Simulation summary

1. Co₂NiAl₃ (P3m1): r2SCAN (remark: doubtful) polycrystalline shear modulus in the Voigt-Reuss-Hill approximation 39.01 GPa, polycrystalline Young's modulus (Hill) 107.1 GPa, elastic modulus C11 191.4 GPa, elastic modulus C12 145.9 GPa, elastic modulus C13 93.06 GPa, elastic modulus C33 211.4 GPa
2. BaLaAlS₄ (P2₁/m), Sn dopant on an Al site (Sn(Al)), 1-in-4 replacement: r2SCAN+D3(BJ) total spin magnetic moment of the cell 1 μ_B, max. atomic spin moment ms 0.182 μ_B
3. K₂HfTeO₆ (Fm3̄m), Nb dopant on a Hf site (Nb(Hf)), 1-in-4 replacement: HSE06 (remark: doubtful: it includes the strain energy of another functional's geometry) substitution energy 3.95 eV
4. BeHgS2 (Pmn21): PBEsol CBM effective mass 0.21 m₀
5. Sc2Pt10SbAs (I4/mmm): r2SCAN (remark: doubtful: the average over energy may be far from the value at the Fermi level itself, and can even change the other way) average DOS within approximately ±0.4 eV of the Fermi level 0.218 states/eV per atom
6. Y₄N₃ (I4/mmm): r2SCAN cell parameter a 4.917 Å, lattice parameter c 9.833 Å, mass per unit volume 5.556 g/cm^3, mean nearest-neighbour distance 2.413 Å, average nearest-neighbor distance around N (CN = 6) 2.448 Å
7. PdPt₃Sn₈ (Pm3̄m): r2SCAN mass per unit volume 9.945 g/cm^3, mean nearest-neighbour distance 2.812 Å, cell parameter a 6.495 Å, average nearest-neighbor distance around Pt (CN = 8) 2.813 Å, average nearest-neighbor distance around Pd (CN = 8) 2.811 Å
8. Sc₃CoIn (P6₃/mmc): PBEsol average DOS within approximately ±0.2 eV of the Fermi level 0.953 states/eV per atom, polycrystalline shear modulus in the Voigt-Reuss-Hill approximation 36.98 GPa, polycrystalline Young's modulus (Hill) 94.60 GPa, elastic modulus C11 111.8 GPa, elastic modulus C12 48.77 GPa, elastic modulus C13 45.75 GPa
9. YMnGe (Pnma), neutral Y vacancy, 24-atom cell, from the pure elements: r2SCAN E_f 3.05 eV
10. PtNi₃ (I4/mmm): r2SCAN cell parameter a 3.626 Å, lattice parameter c 14.45 Å, mass per unit volume 12.98 g/cm^3, mean nearest-neighbour distance 2.557 Å, smallest interatomic separation 2.557 Å
11. Ba₂SrB₂O₆ (C2/m), neutral B monovacancy (V(B)), 33-site supercell, all Δμ = 0 relative to the elemental phases: AM05 (remark: doubtful: it includes the strain energy of another functional's geometry) E_f 10.56 eV
12. YAgTeS (Cmm2): PET-OMat-S (machine-learned potential) polycrystalline shear modulus in the Voigt-Reuss-Hill approximation 17.01 GPa, polycrystalline Young's modulus (Hill) 45.79 GPa, max. Γ phonon freq. (computed cell) 280.2 cm-1, energy relative to the composition-weighted average of YAgS₂ and YAgTe₂ in their P4̄21m forms 35.37 meV per atom, Poisson's ratio (Hill) 0.346, longitudinal sound speed in the polycrystalline material 3.533 km s⁻¹
13. Ag₄BiSb (F4̄3m), Si dopant on a Bi site (Si(Bi)), 1-in-4 replacement: r2SCAN average DOS within approximately ±0.4 eV of the Fermi level 0.396 states/eV per atom
14. In₂GaAl₄P₇ (Cm), neutral Al monovacancy (V(Al)) (site 4 of 4), 28-site supercell, all Δμ = 0 relative to the elemental phases: PBEsol E_f 4.86 eV
15. Cs₃Rb₂CuBi₂ (R3̄m): r2SCAN bulk modulus B 14 GPa
16. IrInO₄ (P2/c), (001) surface plane, 7.9 Å thin film: r2SCAN work function 5.91 eV
17. In₃Ga₃Al₂P₈ (Pmm2), S dopant on a P site (S(P)) (next to 1 Al, 1 Ga and 2 In), 1-in-16 replacement: TASK computed largest spacing between adjacent energy levels near the Fermi level 2.062 eV, computed energy of the lowest unoccupied state relative to the highest occupied state 0.000 eV
18. FeRh₂Sn (I4/mmm): LDA average DOS within approximately ±0.2 eV of the Fermi level 0.998 states/eV per atom, ⟨vF⟩ 2.480 10⁵ m/s, spin polarization ratio near the Fermi energy -66.16 %, max. atomic spin moment ms 2.938 μ_B
19. SrNiAs2 (Cmcm): MACE-MPA-0 (machine-learned potential) mean atomic volume 20.3 Å³/atom
20. Hf₂Ti₂Se₅Te₃ (Pm), atomically thin sheet, 3 monolayers: r2SCAN average DOS within approximately ±0.2 eV of the Fermi level 0.255 states/eV per atom
21. Ag2SbF8 (C2/m), (100) surface, 10.0 Å film: PBEsol+D3(BJ) computed band gap 0.00 eV
22. ZrMo2B4 (Immm), (010) surface, 8.2 Å film: PBEsol work function 4.53 eV
23. Zn₃Ga₃Al (R3̄): PBEsol average DOS within approximately ±0.4 eV of the Fermi level 0.292 states/eV per atom
24. CuP₂O₄H₄ (P2₁/c), neutral O monovacancy (V(O)) (site 2 of 2), 44-atom host supercell: LDA computed largest spacing between adjacent energy levels near the Fermi level 2.853 eV, computed energy of the lowest unoccupied state relative to the highest occupied state 0.000 eV